When the (010) surface of Hf4NbC3N2 (space group Imm2) (6.8 Å film) is calculated with r2SCAN, the ⟨d_NN⟩ is 2.201 Å, the separation of the film's two opposite outermost atomic planes is 4.636 Å and the separation of the closest pair of atoms is 2.071 Å.
When the (010) surface plane of Ge2BiSbTe5 (space group No. 8) (9.1 Å slab) is calculated with r2SCAN, the ⟨d_NN⟩ is 2.784 Å, the separation of the film's two opposite outermost atomic planes is 6.124 Å and the separation of the closest pair of atoms is 2.689 Å.